HSE06 gives Hg_{Ga} (site 2 of 3) in tetragonal AlGa2Ag3Se6 (I-4) (1-in-4 replacement) a calculated largest gap near EF of 1.432 eV and a calculated energy gap between occupied and unoccupied states of 0.000 eV. PBEsol predicts that rhombohedral BiAlS2 (11-20) (R-3m) (film 10.5 angstroms in thickness) has an ionization potential of 4.90 eV. LDA gives neutral V_{Ir} in tetragonal Ni5Ir4 (I4/mmm) (27-site supercell, μ_Ni at the Ni-rich limit) (remark: doubtful: it includes the strain energy of another functional's geometry) a defect formation energy of 2.99 eV. r²SCAN predicts that neutral V_{Zn} in orthorhombic ZnCaBaS3 (Cmcm) (supercell size: 36 atoms) has a mean outward displacement of first-shell atoms from the defect site of 0.038 Å and a max. displacement of host atoms of 0.144 Å. SOGGA predicts that Mo substituting for Ti (site 2 of 3) in TiTaC2 (R-3m) (25% Mo) has a DOS within ~0.4 eV of EF of 0.330 states/eV per atom. HSE06 predicts that monoclinic Hf3PTe3 (010) (P21/m) (film 3.8 angstroms in thickness) (remark: doubtful) has a calculated bandgap of 0.20 eV. PBEsol+D3(BJ)-ATM predicts that a (001) film of TaPt2 (about 8 Å thick ({11-20} on the underlying hexagonal axes)) has a DOS within ~0.2 eV of EF of 0.504 states/eV per atom. r²SCAN+SOC predicts that Cu_{Pd} (11-fold site) in monoclinic GaPd6Ca2 (C2/m) (1-in-24 replacement) has a DOS within ~0.4 eV of EF of 0.345 states/eV per atom. LDA gives Sr_{K} in tetragonal Li2NaKS2 (P4mm) (1-in-4 replacement) (remark: doubtful: it includes the strain energy of another functional's geometry) an energy of substitution of 0.51 eV. r²SCAN+D3(BJ)-ATM+SOC predicts that Sb_{S} (site 1 of 2) in 4Hb-TaS2 (P63/mmc) (1-in-24 replacement) has an energy of substitution of 2.38 eV. LDA gives AlBN2 (C222) (under +3% of biaxial strain in the (110) plane ({100} on the underlying cubic axes)) a calculated largest gap near EF of 2.307 eV and a calculated energy gap between occupied and unoccupied states of 2.307 eV. PBEsol predicts that neutral V_{Zn} (site 2 of 3) in tetragonal Al3Zn4AgY2 (P-4m2) (30-atom simulation cell, with respect to the elemental phases) (remark: doubtful) has a defect formation energy of 0.87 eV. DD-r²SCANH predicts that S_{O} (4-fold site) in hexagonal GaInO3 (P63/mmc) (1-in-18 replacement) has a calculated largest gap near EF of 3.746 eV and a calculated energy gap between occupied and unoccupied states of 3.746 eV. Experimentally, undoped GaInO3 (β-Ga2O3 type, C2/m) has a band gap of 3.3 eV (approximate). rVV10 predicts that monoclinic TlCl2Br (Cm) (remark: doubtful) has a directionally averaged hole effective mass (harmonic mean) of 2.579 m₀. r²SCAN+SOC predicts that β-SrCN2 (10-10) (film 4.6 angstroms in thickness) has an EA of 1.89 eV. r²SCAN+rVV10 gives Cr_{In} in CuAu-type InCuS2 (1-in-8 replacement) an energy of substitution of 0.42 eV. HSE06 gives orthorhombic Ga6In2AsP3Sb4 (Fmm2) an average volume per atom of 26.2 Å³/atom. r²SCAN gives neutral V_{Cd} (site 4 of 4) in trigonal Zn2Cd4S5Se (P3m1) (supercell size: 36 atoms) a mean outward displacement of first-shell atoms from the defect site of -0.142 Å and a max. displacement of host atoms of 0.184 Å. v2-sregTM gives tetragonal Al3Pt2Rh (110) (P4/mmm) (film 10.3 angstroms in thickness) a calculated bandgap of 0.00 eV. HSE06 gives Sr_{Nb} in beta-Nb2C (1-in-18 replacement) an energy of substitution of 5.50 eV. HSE06 gives As_{O} (site 2 of 2) in orthorhombic BeH2O2 (P212121) (1-in-16 replacement) an energy of substitution of 6.84 eV. PBEsol gives rhombohedral Fe5Cr3Mn3Si5 (R3m) (remark: doubtful) an average volume per atom of 10.8 Å³/atom. PBEsol+DMFT gives tetragonal NbYSi (100) (I4/mmm) (film 7.9 angstroms in thickness) a largest paramagnetic-state d-shell local moment at long times of 0.275 μB, a maximum instantaneous local moment of a d shell of 1.806 μB and a quasiparticle mass enhancement factor m*/mb of 1.062. r²SCAN gives neutral V_{Hg} in tetragonal Al2HgPo4 (I-4) (35-atom simulation cell, with respect to the elemental phases) (remark: doubtful) a defect formation energy of 1.36 eV. r²SCAN gives Si substituting for C (next to 3 Hf and 3 Ta) in V2HfTa2C5 (R3m) (1 in 20) a DOS within ~0.4 eV of EF of 0.343 states/eV per atom. SCAN+rVV10 predicts that Pt_{Pd} in orthorhombic In4AuPdSr2 (Amm2) (1-in-4 replacement) has a DOS within ~0.4 eV of EF of 0.382 states/eV per atom. r²SCAN+rVV10 predicts that neutral V_{Au} in orthorhombic AuPd5Fe2 (Pbam) (32-atom simulation cell, with respect to the elemental phases) (remark: doubtful: it includes the strain energy of another functional's geometry) has a defect formation energy of 1.71 eV. HSE06 predicts that the (11-20) surface of ScHfN (P3m1) (8.0 Å film) (remark: doubtful: it includes the strain energy of another functional's geometry) has a γ_surf of 1.91 J/m^2. r²SCAN+rVV10 predicts that BaAlSnH (P3m1) (remark: doubtful: it includes the strain energy of another functional's geometry) has a heat of formation of -0.64 eV per atom. PET-OMAD-S+D3(BJ) (machine-learned potential) gives orthorhombic La2P2SeS (Pnma) a bulk modulus B of 56 GPa. B3PW91 gives Pt4Se3S (P-1) (remark: doubtful: it includes the strain energy of another functional's geometry) an excess enthalpy over a mechanical mixture of P42/m PtS and P42/m PtSe of 4.774 meV per atom. r²SCAN predicts that Cu_{Ni} in hexagonal Ni3Mo4 (P6/mmm) (8.33% Cu substitution) has a DOS within ~0.4 eV of EF of 1.067 states/eV per atom.